{"formula": "NaTl₂Bi", "sg": "#123", "xc": "isotropic Eliashberg theory in PBEsol", "superconducting temperature by isotropic Eliashberg theory [K]": 4.3}